Computed values

HISS run on manganese disilicide (MnSi₂) (space group #139) finished: magnetization M = 0.33 Bohr magnetons per atom
HSE06 run on Ge₃Te₄ (space group #166), two-dimensional (2D) nanosheet, thickness of 2 layers finished: workfunction = 4.94 eV
HSE06+D3 run on LuH₂Br (space group #166) finished: computed band gap = 2.38 eV
r²SCAN run on Ti5CN4 (space group I4/mmm), (110) surface, 6.3 Å film finished: workfunction = 2.98 eV
PBEsol run on Ba3LaO4 (space group C2/m), (010) surface, 7.5 Å film finished: workfunction = 2.62 eV
r²SCAN run on ordered AlP₀.₄As₀.₂Sb₀.₄ (space group #160), (112̄0) surface plane, film 4.1 angstroms in thickness finished: valence band maximum below the vacuum level = 5.80 eV
HSE06 run on ZrNb2WN4 (space group P3m1) finished: electronic density of states near the Fermi level (within about 0.4 eV) = 0.252 states/eV per atom
PET-MAD-S 1.6 (machine-learned potential) run on Ti₂TaSi₂ (space group #127), (100) surface plane, film 10.0 angstroms in thickness finished: surface formation energy = 2.79 J/m^2
HSE06 run on La₅GeSe₄ (space group #87), neutral La vacancy defect (Vac_La) (next to 2 Ge and 4 Se), 30-atom supercell, elemental reference states (remark: doubtful: it includes the strain energy of another functional's geometry) finished: formation energy E_f = 3.40 eV
r²SCAN run on Ti3Nb2Ru6Al (space group Pmm2) finished: a-axis length = 3.096 Å, lattice constant b = 6.157 Å, c lattice constant = 9.248 Å
LDA run on InGa₂N₂As (space group #156), neutral N antisite on the As site (N_As) (site 1 of 2), periodic cell with 48 atoms finished: computed HOMO-LUMO energy gap ΔE_HL = 0.000 eV
PBEsol run on Nb₂Co₃Ag (space group #40) finished: average volume per atom = 13.6 Å3/atom
MS1 run on TaMo₄Se₁₀ (space group #1), two-dimensional (2D) nanosheet, 1L nanosheet (remark: doubtful: it includes the strain energy of another functional's geometry) finished: heat of formation = -0.66 eV atom⁻¹
PBEsol run on ScZn₂BiO₆ (space group #146), substitutional In impurity at the Zn site (In_Zn) (site 2 of 2), 1-in-8 replacement (remark: doubtful) finished: total magnetic moment per cell = 0.313 μB, maximum atom-resolved spin moment = 0.015 μB
LDA run on gupeiite (triiron silicide), substitutional Cd impurity at the Fe site (Cd_Fe) (next to 8 Fe), 1-in-24 replacement finished: electronic density of states near the Fermi level (within about 0.4 eV) = 1.084 states/eV per atom, DOS spin polarization near E_F = 4.67 %, maximum atom-resolved spin moment = 2.550 μB
LDA run on Y2SnC (space group R-3m), neutral C vacancy, 28-atom cell finished: electronic density of states near the Fermi level (within about 0.4 eV) = 0.420 states/eV per atom
r²SCAN run on D03 triiron aluminide, substitutional Cd impurity at the Fe site (Cd_Fe) (next to 8 Fe), 1-in-24 replacement finished: electronic density of states near the Fermi level (within about 0.4 eV) = 0.770 states/eV per atom, DOS spin polarization near E_F = -55.15 %, maximum atom-resolved spin moment = 2.691 μB
HSE06 run on KGdTe₂ (space group #166), (101̄0) surface plane, film 7.7 angstroms in thickness finished: magnetization M = 1.75 Bohr magnetons per atom
HSE06 run on Ta₅Co (space group #65), (100) surface plane, film 9.1 angstroms in thickness finished: workfunction = 4.70 eV
PBEsol+DMFT run on Fe₄ZnGa (space group #12), (100) surface plane, film 10.5 angstroms in thickness finished: largest long-lived d-shell local moment in the paramagnetic state = 2.419 μB, maximum short-time (τ = 0) d-shell moment = 2.645 μB
MS2 run on rhombohedral perovskite potassium niobium oxide, substitutional Mg impurity at the Nb site (Mg_Nb), doped with 25% magnesium finished: total magnetic moment per cell = 3 μB, maximum atom-resolved spin moment = 0.690 μB
mBEEF run on InSbSe₃, two-dimensional (2D) nanosheet finished: electron affinity (EA) = 4.95 eV
r²SCAN run on half-Heusler HfPtPb finished: reciprocal of the direction-averaged inverse hole effective mass = 0.247 m₀
r²SCAN run on RbIrPoO₆ (space group #149) finished: average volume per atom = 17.8 Å3/atom
PBEsol run on MoNi₅ (space group #189), (101̄0) surface plane, film 7.5 angstroms in thickness finished: electronic density of states near the Fermi level (within about 0.2 eV) = 1.228 states/eV per atom
OFR2 run on Mg₂Rh₃In (space group #65), neutral In vacancy defect (Vac_In), 54-atom supercell, elemental reference states (remark: doubtful: it includes the strain energy of another functional's geometry) finished: formation energy E_f = 4.04 eV
r²SCAN run on ordered GaP₀.₁₂₅As₀.₅Sb₀.₃₇₅ (space group #160), neutral Sb vacancy defect (Vac_Sb) (site 2 of 3), 48-atom supercell, elemental reference states (remark: doubtful) finished: formation energy E_f = 2.52 eV
AM05 run on BaAu₃Ge (space group #107), (100) surface plane, film 11.9 angstroms in thickness finished: workfunction = 3.44 eV
PBEsol run on ZrWTa₂C₄ (space group #2) (remark: doubtful: it relaxed to a cell whose proportions differ from the given one's by over 8%) finished: average volume per atom = 11.1 Å3/atom
HSE06 run on In₂Ga₂BAs₅ (space group #160) finished: electronic density of states near the Fermi level (within about 0.2 eV) = 0.027 states/eV per atom
PBEsol run on BaPt₂Zn₄, film with its surfaces parallel to the (100) planes, approximately 8 Å thick, indexed in the unit cell of the ordered structure finished: electronic density of states near the Fermi level (within about 0.2 eV) = 0.380 states/eV per atom
vdW-DF-cx run on Zr2ZnIn, (100) film, about 11 Å thick ({110} on the underlying tetragonal axes), with Ga for the outermost In finished: electronic density of states near the Fermi level (within about 0.2 eV) = 1.003 states/eV per atom